Simulation summary

Q: What does CCSD(T)//ωB97X-D3(BJ) give for the gas-phase dissociative ionization e⁻ + In(NHMe) → In⁺ + NHMe + 2 e⁻ (remark: not checked against measurements)?
A: The thermodynamic threshold energy at 0 K is 8.49 eV.

Task: estimate the B2GP-PLYP-D3(BJ)//ωB97X-D3(BJ) result for the gas-phase dissociative electron attachment e⁻ + Si(iPr)F2 → Si(iPr)F + F⁻ (remark: not checked against measurements).
Answer: thermodynamic threshold energy at 0 K 1.89 eV

Q: What does B2GP-PLYP-D3(BJ)//ωB97X-D3(BJ) give for the gas-phase ion-pair formation e⁻ + InH(NMe3) → InH⁻ + NMe3⁺ + e⁻ (remark: not checked against measurements)?
A: The thermodynamic threshold energy at 0 K is 8.06 eV.

Q: What does PBE0-D3(BJ)//ωB97X-D3(BJ) give for the gas-phase dissociative ionization e⁻ + AlH3(thf) → AlH3 + THF⁺ + 2 e⁻ (thf: tetrahydrofuran) (remark: not checked against measurements)?
A: The thermodynamic threshold energy at 0 K is 10.09 eV.

Q: What does ωB97M-V//ωB97X-D3(BJ) give for the gas-phase dissociative ionization e⁻ + LuF2 → LuF + F⁺ + 2 e⁻ (remark: not checked against measurements)?
A: The thermodynamic threshold energy at 0 K is 23.07 eV.

Task: estimate the PBE0-D3(BJ)//ωB97X-D3(BJ) result for the gas-phase dissociative ionization e⁻ + acnac → CH3C(O)CHC(CH3)N⁺ (rearranged) + CH3 + 2 e⁻ (parent molecule: the neutral radical of the 4-methylamino-3-penten-2-onato ligand) (remark: not checked against measurements).
Answer: thermodynamic threshold energy at 0 K 8.69 eV

Task: estimate the B2GP-PLYP-D3(BJ)//ωB97X-D3(BJ) result for the gas-phase dissociative ionization e⁻ + SnH3(OiPr) → SnH2(OiPr)⁺ + H + 2 e⁻ (remark: not checked against measurements).
Answer: thermodynamic threshold energy at 0 K 10.12 eV

Task: estimate the CCSD(T)//ωB97X-D3(BJ) result for the gas-phase dissociative electron attachment e⁻ + Ir(SiH3)(CO) → Ir(CO) + SiH3⁻ (remark: not checked against measurements; includes a large, rough spin-orbit shift).
Answer: thermodynamic threshold energy at 0 K 1.54 eV

Task: estimate the B2GP-PLYP-D3(BJ)//ωB97X-D3(BJ) result for the gas-phase dissociative ionization e⁻ + Rh(hfac)(cod) → Rh(cod)⁺ + hfac + 2 e⁻ (cod: 1,5-cyclooctadiene, hfac: hexafluoroacetylacetonato) (remark: not checked against measurements).
Answer: thermodynamic threshold energy at 0 K 10.93 eV

Task: estimate the ωB97M-V//ωB97X-D3(BJ) result for the electron-attachment-induced cleavage of vapor-phase GaHF into neutral GaF and the atomic hydrogen anion (remark: not checked against measurements).
Answer: thermodynamic threshold energy at 0 K 0.02 eV

Task: estimate the PBE0-D3(BJ)//ωB97X-D3(BJ) result for ion-pair dissociation of gaseous TaBr into Ta⁺ and Br⁻ by electron impact (remark: not checked against measurements; includes a large, rough spin-orbit shift; a ground state's spin is unsure; an atom's spin-orbit lowering may be too small).
Answer: thermodynamic threshold energy at 0 K 7.77 eV

Q: What does PBE0-D3(BJ)//ωB97X-D3(BJ) give for the gas-phase ion-pair formation e⁻ + ZnH(OiPr) → ZnH⁻ + OiPr⁺ (rearranged) + e⁻ (remark: not checked against measurements)?
A: The thermodynamic threshold energy at 0 K is 8.48 eV.

Q: What does CCSD(T)//ωB97X-D3(BJ) give for the TiFCl2⁺ + F + 2e⁻ channel in electron ionization of gaseous TiF2Cl2 (remark: not checked against measurements; some of this molecule's thresholds have a large triples correction)?
A: The thermodynamic threshold energy at 0 K is 14.66 eV.

Q: What does B2GP-PLYP-D3(BJ)//ωB97X-D3(BJ) give for the gas-phase dissociative electron attachment e⁻ + ZrMeF3 → ZrMeF2 + F⁻ (remark: not checked against measurements)?
A: The thermodynamic threshold energy at 0 K is 3.50 eV.

Task: estimate the r2SCAN-D4//ωB97X-D3(BJ) result for the gas-phase dissociative ionization e⁻ + 1,3-C4H6 → CH2CHCHCH + H⁺ + 2 e⁻ (parent molecule: 1,3-butadiene).
Answer: thermodynamic threshold energy at 0 K 18.15 eV

Task: estimate the ωB97M-V//ωB97X-D3(BJ) result for the gas-phase dissociative electron attachment e⁻ + WOCl4(AsH3) → WCl4(AsH3) + O⁻ (remark: not checked against measurements).
Answer: thermodynamic threshold energy at 0 K 4.05 eV